First-principles data

* Si dangling bond (backed by two Si and one O) with Al in place of the Si near the interface of HfO2/SiO2 on Si(001), depth 0.5 Å in the Si, lower (001) face against SiO₂, interface 4: HISS (remark: one site in one model; shallow levels aren't counted) stable charge state throughout the Si band gap 0.00 e
* encounter complex for gas-phase conversion of SiH₂(CH₃)₂ and AlH₃ into SiH₃CH₃ and AlH₂(CH₃) by ligand exchange, S = 0: r2SCAN-D4//ωB97X-D3(BJ) (remark: not checked against measurements) ΔH_298 with respect to the isolated reactants -41.0 kJ mol⁻¹
* elementary step Al(CH₃)₂ClI* → Al(CH₃)₂Cl* + I* on the Al/Cu-terminated η2-CuAl(001) surface, with cell axes ordered b < c < a: harmonic transition-state theory on optB88-vdW//rev-vdW-DF2 (remark: the same calculation in rev-vdW-DF2 missed its lab check on barriers) log10(kf/s⁻¹) at 200 °C 8.0, log10(kf/s⁻¹) at 300 °C 8.8, log10(kf/s⁻¹) at 400 °C 9.4, base-10 logarithm of the per-site reverse rate constant in s⁻¹ at 300 °C and unit coverages 6.6
* the reaction HCOOH* → HCOO* + H* on Ir(211) precovered with 1.6 (EtCp) per nm², 1.82 nm² cell: optB88-vdW//rev-vdW-DF2 (remark: the same calculation in rev-vdW-DF2 missed its lab check on clean surfaces' barriers) transition-state energy relative to the adsorbed reactant 0.11 eV, reverse Ea relative to isolated adsorbed products 1.31 eV
* amorphous form of Ga₂O₃, O atom (bonded to 3 Ga at 1.82 to 1.94 Å), quenched structure 6, no defects: DFT (r2SCAN) (remark: such values missed their lab check; a learned potential made the glass) electric quadrupole coupling constant C_Q of the O-17 nucleus 5.28 MHz, η (EFG) 0.01
* aqueous-phase AlCl₂(H₂O)-PH₂, starting structure, before any attack on the bond at the dash: ωB97M-V/SMD//B3LYP-D4 Al-P WBO (bond to leaving group) 0.88, intrinsic atomic orbital partial charge on the central aluminum atom 1.02 e, leaving P atom charge (IAO) -0.32 e, HOMO eigenvalue -9.093 eV, energy of the lowest unoccupied molecular orbital (which may be diffuse) 0.483 eV
* amorphous In-Zn oxide (In:Zn = 2:1), Zn atom (neighbours O at 1.91, 1.92 and 2.02 Å; H at 1.74 Å; nearest metal In at 3.12 Å; 1.74 Å from the defect) at an O vacancy with one H 3.8 Å away (charge -1; as H on metal; the missing O was bonded to 3 In and 1 Zn; the metals nearest to the vacant site are Zn at 1.8 Å, In at 1.8 Å, In at 2.2 Å, Zn at 2.9 Å and In at 3.2 Å): DFT (r2SCAN) (remark: not checked against measurements; a learned potential made the glass; it may ionize in a larger cell; metals trap two of the electrons, and in HSE06 such forms are almost never as stable as charge +1; without the cell's charged background, about 0.2 eV higher per unit of positive charge; with the core hole its sign may differ) initial-state chemical shift of the Zn 1s binding energy from its mean in the defect-free film 0.54 eV, initial-state Zn 1s core-level binding energy shift relative to the same atom in the defect-free structure 0.46 eV
* rutile SnO2 in P42/mnm, Mn on Sn's site, charge 0, spin 3/2, about D2h symmetry, nucleus: O with 1 Mn at 1.96 Å and 2 Sn at 2.09 Å, 1.96 Å from the atom with the most spin, mean of 2 alike: hybrid DFT (HSE06) smallest-magnitude principal value of the ¹⁷O hyperfine tensor 0.82 MHz, ¹⁷O principal hyperfine coupling constant (middle by magnitude) -2.77 MHz, ¹⁷O principal hyperfine coupling constant (largest in magnitude) 8.21 MHz, core contribution to the ¹⁷O Fermi contact term -1.16 MHz
* a-Ga-Zn-O (cation ratio Ga:Zn = 2:1), O atom (neighbours Ga at 1.87 Å (which has 5 O), Zn at 1.87 Å (3 O), Zn at 1.93 Å (4 O)), no defects, quench #2, broadening = 1 eV, energy calibrated to expt. ZnO peak: r2SCAN with half a core hole (remark: not checked against measurements; a learned potential made the glass) σ_peak (O K-edge absorption, 1st of 5 peaks) 0.90 Mb, O K-edge XAS intensity at the top of peak 2 of 5 (as a cross section) 0.97 Mb, O K-edge absorption cross section at the 3rd of 5 peaks 0.76 Mb, cross section at the 4th of 5 maxima in the O K-edge XANES 0.51 Mb, cross section at the 5th of 5 maxima in the O K-edge XANES 0.51 Mb
* alpha-Al₂O₃ in R3̄c, hafnium–vacancy complex (Hf(Al)–V(Al)), charge -3, spin 1/2, about C1 symmetry, nucleus: Al with 6 O at 1.81 to 2.03 Å, 3.57 Å from the atom with the most spin: r2SCAN on HSE06 geometries atomic spin population (Voronoi partitioning) 0.005 electrons
* Cu₃Sn intermetallic in Pmmn, (100)-oriented surface, D0a structure, axes b < c < a, 16.4 Å slab, with a stepped cut in a cell of 4.28 × 9.56 Å, for the Cu atom 1.05 Å below the outermost atom: DFT (r2SCAN) net Bader charge -0.10 e, minimum Cu-Cu distance 2.408 Å
* Mo interstitial in a-Y₂Si₂O₇, charge state +2, averaged over cells: HSE06 on r2SCAN geometries (remark: not checked against measurements; a learned potential made the glass; a lower path may be missing) activation barrier for moving 10 Å from the ground-state site 3.32 eV
* Mg-doped InAlP₂ (P-4m2, 6.25% of Al sites substituted, 6.8×10²⁰ cm⁻³), ordered alloy supercell, periodic charge-neutral doping, pristine r2SCAN lattice constants, SOC not included: TASK on r2SCAN geometries (remark: not checked against measurements) EV − EF 0.202 eV, distance of the Fermi level below the bottom of the conduction band 2.780 eV
* ZrSiO4 in I41/amd, P on Si's site next to a vacancy of Si, charge 0, spin 1/2, about Cs symmetry, nucleus: Zr with 8 O at 2.11 to 2.26 Å, 2.15 Å from the atom with the most spin: PBEsol on HSE06 geometries (remark: the isotropic part is numerically unsure by about 3 MHz; the isotropic part lacks core polarization) ⁹¹Zr isotropic hyperfine coupling constant 4.89 MHz
* monoclinic ZrO2 in P21/c, interstitial C, net spin 0 μB at charge +4 and 1 μB at charge +3, in a metastable form at charge +4: DD-r2SCAN (remark: one charge is never the lowest (negative U)) E(4+/3+) - E_VBM 3.08 eV, E_CBM - E(4+/3+) 2.93 eV
* amorphous In-Ga-Zn oxide (In:Ga:Zn = 4:1:1), random O atom, defect-free: LAK with a full core hole on r2SCAN geometries (remark: such values missed their lab check; a learned potential made the glass) centre of gravity of the oxygen K-edge absorption spectrum in the range 528–548 eV (broadened by 1 eV, calibrated to the experimental ZnO peak), mean for the 3 sites with 2 In and 2 Zn nearest neighbours 538.32 eV, O K-edge XAS centroid (528–548 eV, 1 eV broadening, calibrated to the measured ZnO peak, averaged over the 6 O sites bonded to 3 In) 538.06 eV, centre of gravity of the oxygen K-edge absorption spectrum in the range 528–548 eV (broadened by 1 eV, calibrated to the experimental ZnO peak), mean for the 4 sites with 3 In and 1 Ga nearest neighbours 538.50 eV, centre of gravity of the oxygen K-edge absorption spectrum in the range 528–548 eV (broadened by 1 eV, calibrated to the experimental ZnO peak), mean for the 12 sites with 3 In and 1 Zn nearest neighbours 538.23 eV, O K-edge XAS centroid (528–548 eV, 1 eV broadening, calibrated to the measured ZnO peak, averaged over the 8 O sites bonded to 4 In) 538.12 eV, O K-edge XAS centroid (528–548 eV, 1 eV broadening, calibrated to the measured ZnO peak, averaged over the 3 O sites bonded to 1 In, 1 Ga and 1 Zn) 538.63 eV